crystal; space group; functional; result
SrMgI4; P2/m; r2SCAN+rVV10; "Sr-site V_zz -2.50 ×10²¹ V/m²; EFG asymmetry (Sr) 0.20; magnitude of C_Q(Sr) 18.4 MHz; highest NQR transition frequency for Sr 3.06 MHz; Mg-site V_zz 0.188 ×10²¹ V/m²; EFG asymmetry (Mg) 0.46"
SrCaLa2In4; R-3m; r²SCAN; "Sr-site V_zz -0.29 ×10²¹ V/m²; EFG asymmetry (Sr) 0.00; magnitude of C_Q(Sr) 2.11 MHz; highest NQR transition frequency for Sr 0.352 MHz; Ca-site V_zz 0.09 ×10²¹ V/m²; EFG asymmetry (Ca) 0.00"
BaLaCuSi3; Fmmm; r²SCAN; "Ba-site V_zz -2.66 ×10²¹ V/m²; EFG asymmetry (Ba) 0.08; magnitude of C_Q(Ba) 15.2 MHz; highest NQR transition frequency for Ba 7.60 MHz; La-site V_zz 1.94 ×10²¹ V/m²; EFG asymmetry (La) 0.70"
CsLiPbS2; C2/m; r2SCAN+rVV10; "Cs-site V_zz -8.71 ×10²¹ V/m²; EFG asymmetry (Cs) 0.26; magnitude of C_Q(Cs) 0.722 MHz; highest NQR transition frequency for Cs 0.154 MHz; Li-site V_zz -0.055 ×10²¹ V/m²; EFG asymmetry (Li) 0.82"
C18H16FN; P-1; r2SCAN+rVV10; "N-site V_zz -10.0 ×10²¹ V/m²; EFG asymmetry (N) 0.11; magnitude of C_Q(N) 4.95 MHz; highest NQR transition frequency for N 3.84 MHz; F-site V_zz 27.3 ×10²¹ V/m²; EFG asymmetry (F) 0.17"
AuInS2; P63/mmc; r²SCAN; "In-site V_zz 2.34 ×10²¹ V/m²; EFG asymmetry (In) 0.00; magnitude of C_Q(In) 43.7 MHz; highest NQR transition frequency for In 7.28 MHz; S-site V_zz 4.25 ×10²¹ V/m²; EFG asymmetry (S) 0.00"
C3H9NOSi; P21/c; r2SCAN+rVV10; "N-site V_zz 10.7 ×10²¹ V/m²; EFG asymmetry (N) 0.96; magnitude of C_Q(N) 5.27 MHz; highest NQR transition frequency for N 5.22 MHz; Si-site V_zz 5.14 ×10²¹ V/m²; EFG asymmetry (Si) 0.10"
Cs2GeB4S9; C2; r2SCAN+rVV10; "Ge-site V_zz -3.08 ×10²¹ V/m²; EFG asymmetry (Ge) 0.64; magnitude of C_Q(Ge) 14.6 MHz; highest NQR transition frequency for Ge 2.35 MHz"
Li2Si; R-3m; r²SCAN; "Si-site V_zz -2.72 ×10²¹ V/m²; EFG asymmetry (Si) 0.00"
YNiGaAl3; Cmcm; r²SCAN; "Y-site V_zz 5.63 ×10²¹ V/m²; EFG asymmetry (Y) 0.12; Ni-site V_zz -2.17 ×10²¹ V/m²; EFG asymmetry (Ni) 0.82; magnitude of C_Q(Ni) 8.51 MHz; highest NQR transition frequency for Ni 4.70 MHz"
Mn3Co; P4/mmm; r²SCAN; "Co-site V_zz -1.01 ×10²¹ V/m²; EFG asymmetry (Co) 0.00; magnitude of C_Q(Co) 10.2 MHz; highest NQR transition frequency for Co 2.19 MHz"
RbNaPaS3; P21/m; r2SCAN+rVV10; "Rb-site V_zz -6.28 ×10²¹ V/m²; EFG asymmetry (Rb) 0.19; magnitude of C_Q(Rb) 20.3 MHz; highest NQR transition frequency for Rb 10.2 MHz; Na-site V_zz 0.52 ×10²¹ V/m²; EFG asymmetry (Na) 0.57"